We ran DFT (r2SCAN) on the (01-12) facet of Ga4Co3 (R-3m) (Co-terminated, with 2 Ga beneath and, on the other side, terminated by 2 Ga, with 2 Co beneath) and found that its mean surface excess energy per unit area is 1.61 J/m² and its average of the principal surface stresses (mean of both faces, tension positive) is 1.4 N/m.